Simulation summary

KLiO2 [P63/mmc]; r²SCAN; net magnetic moment: 0.00 μB per atom
LuVBi<sub>2</sub> [I4mm, #107]; r2SCAN+rVV10; net magnetic moment: 0.01 μB per atom
CrVTe4 [P-6m2]; r2SCAN+rVV10; net magnetic moment: 0.17 μB per atom
Sr<sub>2</sub>MgAlN<sub>3</sub> [P-1, #2]; r²SCAN; net magnetic moment: 0.00 μB per atom
Ca3SiSe5 [C2]; r²SCAN; net magnetic moment: 0.00 μB per atom
InVO<sub>3</sub> [P-1, #2]; r2SCAN+U; net magnetic moment: 0.00 μB per atom
Na2GaBO4 [P21/c]; r²SCAN; net magnetic moment: 0.00 μB per atom
CaMnO(SeO<sub>3</sub>) [P2<sub>1</sub>/c, #14]; r2SCAN+U; net magnetic moment: 0.00 μB per atom
Ti<sub>2</sub>Zn<sub>3</sub>Sn [Pm, #6]; r²SCAN; net magnetic moment: 0.00 μB per atom
NiV<sub>2</sub>O<sub>5</sub> [C2/c, #15]; r2SCAN+U (remark: the magnetic order is undecided); net magnetic moment: 0.50 μB per atom
In<sub>2</sub>AsN [P4<sub>1</sub>2<sub>1</sub>2, #92]; r2SCAN+rVV10; net magnetic moment: 0.00 μB per atom
Cu<sub>3</sub>Ga<sub>2</sub>Sb<sub>3</sub> [Imm2, #44]; r2SCAN+rVV10; net magnetic moment: 0.00 μB per atom
ZnHfRuO6 [P42nm]; r²SCAN (remark: the magnetic order is undecided); net magnetic moment: 0.00 μB per atom
Tl<sub>2</sub>Mg<sub>3</sub>PdO<sub>8</sub> [R-3m, #166]; r²SCAN; net magnetic moment: 0.00 μB per atom
YCu<sub>2</sub>Si [P3m1, #156]; r²SCAN; net magnetic moment: 0.00 μB per atom
ScC<sub>3</sub>Bi<sub>4</sub> [R3m, #160]; r2SCAN+rVV10; net magnetic moment: 0.00 μB per atom
LiBa<sub>3</sub>RuNb<sub>4</sub>O<sub>15</sub> [Pmc2<sub>1</sub>, #26]; r²SCAN (remark: the magnetic order is undecided); net magnetic moment: 0.04 μB per atom
Ba2AgC [C2/m]; r²SCAN; net magnetic moment: 0.00 μB per atom
Ti<sub>3</sub>GaB<sub>8</sub> [P6/mmm, #191]; r²SCAN; net magnetic moment: 0.00 μB per atom
CuCd<sub>3</sub>Os<sub>4</sub>O<sub>14</sub> [C2, #5]; r2SCAN+U (remark: the magnetic order is undecided); net magnetic moment: 0.05 μB per atom
Ba<sub>2</sub>Cu<sub>2</sub>Se<sub>3</sub> [P1, #1]; r²SCAN; net magnetic moment: 0.00 μB per atom
In<sub>2</sub>HfGeTe<sub>6</sub> [P2<sub>1</sub>/m, #11]; r²SCAN; net magnetic moment: 0.00 μB per atom
Ru<sub>4</sub>Nb<sub>13</sub>O<sub>44</sub> [I-4, #82]; r²SCAN; net magnetic moment: 0.00 μB per atom
Co3NiAlSi3 [R3]; r²SCAN; net magnetic moment: 0.00 μB per atom